SiHOC(CH3)(CHC(CH3)(O)) adsorbed on Ni(111) by r²SCAN+rVV10//rev-vdW-DF2 (remark: the same calculation in rev-vdW-DF2 missed its lab check) => ΔE_f [CH₄(g)/H₂O(g)/SiH₄(g)/H₂(g) reference] 2.96 eV
SiN(C(CH3)(NCH3))(CH3) adsorbed on Si-terminated NiSi2(111) by optB88-vdW//rev-vdW-DF2 (remark: the same calculation in rev-vdW-DF2 missed its lab check) => ΔE_f [CH₄(g)/NH₃(g)/SiH₄(g)/H₂(g) reference] 3.20 eV
Mo(CO)₄ adsorbed on the Si-terminated (112) surface of tetragonal MoSi₂ by r²SCAN+rVV10//rev-vdW-DF2 (remark: the same calculation in rev-vdW-DF2 missed its lab check; some starts fell apart, so it may be short-lived) => ΔE_f [Mo(s), CH₄(g), H₂O(g), H₂(g) reference] 6.95 eV
Ti(CH3C(CH2)CH3)Br3 adsorbed on Al-terminated γ-TiAl(110) by r²SCAN+rVV10//rev-vdW-DF2 (remark: the same calculation in rev-vdW-DF2 missed its lab check; some starts fell apart, so it may be short-lived; the slab's lower magnetic state isn't used) => ΔE_f [Ti(s), HBr(g), CH₄(g), H₂(g) reference] -2.70 eV
ZnF on Rh(111) by r²SCAN+rVV10//rev-vdW-DF2 (remark: the same calculation in rev-vdW-DF2 missed its lab check; the slab's lower magnetic state isn't used) => reaction energy of formation from solid zinc, gaseous HF and gaseous H₂ -1.08 eV
CHCHCHC(C)CH adsorbate on Ni-terminated δ-Ni₂Si(100) (lattice axes b < a < c) by rev-vdW-DF2 (remark: this method missed its lab check) => formation energy referenced to gas-phase CH₄ and H₂ 7.75 eV
O_i in amorphous InGaZnO₄ with a low mass density of 5.53 g/cm³, at a site where it rests at charge 0 as a peroxide ion, with O bonded to Zn at 1.96 Å, In at 2.13 Å, and O bonded to In at 2.18 Å, In at 2.24 Å, In at 2.33 Å, Fermi level at the conduction band minimum, against ½O2 by r2SCAN (remark: a learned potential made the glass; not checked against measurements, and a related check on crystals missed; a single hole may be bound too weakly; one site in one model; includes a lasting rearrangement of the glass) => charged-state formation energy (q = -1) 0.07 eV
O adatom on the Ir(111) surface with an initial F areal density of 13.6 nm⁻², 1.03 nm² cell by RPBE//rev-vdW-DF2 (remark: the same calculation in rev-vdW-DF2 missed its lab check on clean surfaces) => formation energy referenced to gas-phase H₂O and H₂ 1.92 eV, ΔΔE_ads vs. clean surface (positive = weaker binding) 1.07 eV
cyclo[CH2CH2CH2CHCHCH] adsorbed on N/Ti-terminated TiN(100) by rev-vdW-DF2 (remark: this method missed its lab check) => formation energy referenced to gas-phase CH₄ and H₂ 4.90 eV
Ti(CH₃)Cl surface species on an Al₃Ti(110) slab with aluminum termination by RPBE//rev-vdW-DF2 (remark: the same calculation in rev-vdW-DF2 missed its lab check) => ΔE_f [Ti(s), CH₄(g), HCl(g), H₂(g) reference] -0.97 eV
atomic N adsorbed on Ru(0001) precovered with 1.9 (EtCp) per nm², 1.59 nm² cell by optB88-vdW//rev-vdW-DF2 (remark: the same calculation in rev-vdW-DF2 missed its lab check on clean surfaces) => formation energy referenced to gas-phase NH₃ and H₂ -0.30 eV
CCHCC on Mo(110) by rev-vdW-DF2 (remark: this method missed its lab check) => formation energy referenced to gas-phase CH₄ and H₂ 3.67 eV
Ru(CH3C(O)CC(CH3)O)(acac) adsorbed on Al-terminated RuAl(100), acac: acetylacetonate by RPBE//rev-vdW-DF2 (remark: the same calculation in rev-vdW-DF2 missed its lab check) => ΔE_f [Ru(s), CH₄(g), H₂O(g), H₂(g) reference] 10.36 eV
SiH2OH adsorbed on W(110) by RPBE//rev-vdW-DF2 (remark: the same calculation in rev-vdW-DF2 missed its lab check) => E_form (ref. H₂O(g), SiH₄(g), H₂(g)) -2.43 eV
F dopant at the O site of amorphous In-Zn-O with cation ratio In:Zn = 5:1, at an O site originally bonded to In at 2.06 Å, In at 2.13 Å, In at 2.24 Å, Fermi level at the conduction band minimum, against ½F2 and ½O2 by r2SCAN (remark: a learned potential made the glass; not checked against measurements; one site in one model) => charged-state formation energy (q = +1) -1.88 eV
SiBr2I adsorbed on Si/Ti-terminated C54-TiSi2(131) (axes a < b < c) by RPBE//rev-vdW-DF2 (remark: the same calculation in rev-vdW-DF2 missed its lab check; some starts fell apart, so it may be short-lived) => ΔE_f [HBr(g)/SiH₄(g)/HI(g)/H₂(g) reference] -3.38 eV
V_N near the Al₂O₃/GaN(0001) interface, 3.5 Å into the GaN from interface 2, the N face, (000-1), of GaN against Al2O3, at a site bonded to 4 Ga, Fermi level at the VBM of GaN, against N2 molecules by r2SCAN (remark: one site in one model; not checked against measurements) => ΔH_f (q = +2) 1.58 eV, ΔH_f (q = +1) 1.63 eV, ΔH_f (q = 0) 4.05 eV, ΔH_f (q = -1) 6.54 eV
O-site N dopant in amorphous InGaZnO (In/Ga/Zn = 2/1/3), at an O site originally bonded to In at 2.19 Å, In at 2.22 Å, In at 2.23 Å, In at 2.25 Å, Fermi level at the conduction band minimum, against ½N2 and ½O2 by r2SCAN (remark: a learned potential made the glass; not checked against measurements, and a related check on crystals missed; one site in one model) => charged-state formation energy (q = +1) 5.44 eV, charged-state formation energy (q = -1) 4.32 eV
IrAl(110) slab, Al/Ir-terminated, with adsorbed atomic O by RPBE//rev-vdW-DF2 (remark: the same calculation in rev-vdW-DF2 missed its lab check) => formation energy referenced to gas-phase H₂O and H₂ 0.08 eV
CH₂CH on Al-terminated θ-CuAl₂(001) by r²SCAN+rVV10//rev-vdW-DF2 (remark: the same calculation in rev-vdW-DF2 missed its lab check) => formation energy referenced to gas-phase CH₄ and H₂ 1.48 eV
SiH₂CH₂CHCH₂ adsorbed at the Si-terminated (011) face of MnP-structured RhSi, with axes b < a < c by r²SCAN+rVV10//rev-vdW-DF2 (remark: the same calculation in rev-vdW-DF2 missed its lab check) => E_form (ref. CH₄(g), SiH₄(g), H₂(g)) 1.26 eV
O₂ interstitial in amorphous In-Ga oxide with a cation ratio of In:Ga = 1:2, at a site beside a void where it rests at charge 0 as a triplet O2 molecule, with O bonded to no metal, and O bonded to no metal, Fermi level at the conduction band minimum, against O2 gas by HISS (remark: a learned potential made the glass; not checked against measurements, and a related check on crystals missed; without dispersion; one site in one model; includes a lasting rearrangement of the glass) => charged-state formation energy (q = -1) 0.29 eV, charged-state formation energy (q = -2) -0.97 eV
CH₂OH surface species on an Al₃Ta(110) slab with aluminum termination by RPBE//rev-vdW-DF2 (remark: the same calculation in rev-vdW-DF2 missed its lab check) => E_form (ref. CH₄(g), H₂O(g), H₂(g)) 1.35 eV
O-site N dopant in amorphous InGaZnO (In/Ga/Zn = 1/4/1), at an O site originally bonded to Ga at 1.83 Å, Ga at 1.87 Å, In at 2.25 Å, Fermi level at the conduction band minimum, against ½N2 and ½O2 by r2SCAN (remark: a learned potential made the glass; not checked against measurements, and a related check on crystals missed; one site in one model) => charged-state formation energy (q = +1) 6.04 eV, charged-state formation energy (q = -1) 4.04 eV